DFT results

At the r2SCAN+rVV10 with independent particles and HSE06's gap, at long wavelengths level, Ga₂SiSe (I4̄2d) (gap: HSE06, wavelength: 2000, thickness: 500) shows a long-wave refractive index by independent particles of 3.22 and a long-wave birefringence by independent particles of 0.054.
According to r2SCAN+rVV10, Ge3TeSe2 (P-3m1) has a volume of 25.2 Å³ per atom.
According to DFT (r2SCAN), Ba₄Nd₂Cu₆O₁₃ (Pmmm) (remark: 4f moments left out) has a largest atomic moment of 0.49 μB, a magnetisation of 0.00 T, a size of the spin polarisation at Fermi level of 0.00 % and a lead of parallel spins over the best other order of -46 meV per magnetic atom.
At the r2SCAN+rVV10 level, SiP₄Se₈ (F4̄3m) shows a volume of 23.2 Å³ per atom.
At the r2SCAN+DMFT at 600 K with a fixed double counting, paramagnetic level, HfNbInC (P6₃mc) (double counting: fixed, bands: r2scan, kelvin: 600) shows a paramagnet's gap by DMFT of 0.0 eV, a mass enhancement by DMFT of 1.05, an electronic heat capacity coefficient γ by DMFT, per formula unit of 2.7 mJ/(mol K²), a paramagnet's largest lasting local moment along one axis by DMFT of 0.08 μB and a largest instantaneous local moment along one axis by DMFT of 1.69 μB.
At the DFT (r2SCAN) level, Cu₄P₃Se₄ (P1̄) shows a shear modulus of 24 GPa and a Young's modulus of 61 GPa.
At the diffusion Monte Carlo on cohesion (with LDA's fixed nodes) level, SrAs₂O₆ (P3̄1m) shows a cohesive energy by diffusion Monte Carlo of 4.69 eV per atom.
At the r2SCAN+rVV10 level, vacancy-ordered double perovskite Cs₂TeCl₆ shows an energy of formation of -1.61 eV per atom.
At the r2SCAN+rVV10 level, the P₄O₇Se (1̄11) surface (P1̄) shows a surface energy of 0.18 J/m².
At the DFT (r2SCAN) level, the Co₃Al₂Ge₂ (010) surface (Immm) shows a work function of 4.62 eV.
At the DFT (r2SCAN) level, RuBe₂ (Fd3̄m) shows a net moment of 0.21 μB per atom.
According to the RPA on the bulk modulus (on r2SCAN's orbitals), CaRhH₃ (Pm3̄m) has a bulk modulus by the RPA of 112 GPa.
At the DFT (r2SCAN) level, Rh₂Al₅ (P6₃/mmc) shows a bulk modulus of 142 GPa.
According to DFT (r2SCAN), BaTiOF₄ (Pbcm) has an energy of formation of -3.91 eV per atom.
According to diffusion Monte Carlo on cohesion (with LDA's fixed nodes), Ca₄N₂BrF (R3̄m) has a cohesive energy by diffusion Monte Carlo of 4.33 eV per atom.
According to DFT (r2SCAN), KLiBeH4 (P63) (remark: the crystal is unstable) has an energy to give off H2 of 0.54 eV per molecule.
According to PBEsol+DMFT at 600 K with a fixed double counting, paramagnetic, V4GaC3 (P63/mmc) has a paramagnet's gap by DMFT of 0.0 eV, a mass enhancement by DMFT of 1.21, an electronic heat capacity coefficient γ by DMFT, per formula unit of 7.5 mJ/(mol K²), a largest instantaneous local moment along one axis by DMFT of 1.78 μB and a paramagnet's largest lasting local moment along one axis by DMFT of 0.11 μB.
According to DFT (r2SCAN), cubic Laves phase CaPt₂ has an energy of formation of -1.03 eV per atom.
According to DFT (r2SCAN), Ti₅NbC₆ (C2/m) has a net moment of 0.00 μB per atom.
At the r2SCAN+rVV10 level, Rb₃Hg₄Bi₂ (C2/m) shows an energy of formation of -0.35 eV per atom.
At the the RPA on formation and cohesion (on r2SCAN's orbitals) level, Ba₂Zn (I4/mmm) shows a cohesive energy by the RPA of 1.71 eV per atom and a formation energy by the RPA of -0.14 eV per atom.
At the DFT (r2SCAN) level, Fe₉Co₇ (Pm3̄m) shows a net moment of 2.41 μB per atom.
At the r2SCAN+U+rVV10 level, 2H-YCuO₂ shows a net moment of 0.00 μB per atom.
At the DFT (r2SCAN) level, the (112) surface of MoZnAl2 (I-4m2) shows a work function of 4.41 eV.
Experimentally, W2B (tetragonal C16 CuAl2-type, I4/mcm) has a formation enthalpy of -65.3 kJ/mol (298 K). According to DFT (r2SCAN), W₂B (I4/m) has an energy of formation of -0.27 eV per atom.
According to hybrid DFT (HSE06), MnC6O2N6H8 (C2/m) has a calculated band gap of 5.13 eV.
According to G0W0 from r2SCAN, before the exciton, Hg₂CdZnS₄ (I4̄2m) has a calculated band gap by G0W0, before the exciton of 1.46 eV.
At the DFT (r2SCAN) level, Ca₂BiGaO₆ (R3) shows a bulk modulus of 138 GPa.
At the DFT (r2SCAN) level, the (110) surface of Co2RhS4 (Imma) shows a surface energy of 0.95 J/m².
At the G0W0 from r2SCAN level, Hg₂Cd₂ZnSe₅ (I4̄m2) shows a least direct gap by G0W0 from r2SCAN of 0.72 eV and an excess of the least direct gap over the band gap by G0W0 from r2SCAN of 0.00 eV.
At the DFT (r2SCAN) level, K2C2O4 (Pbam) shows a calculated least direct gap of 3.14 eV.
According to DFT (r2SCAN), the fct CoPt (101) surface has a work function of 5.06 eV.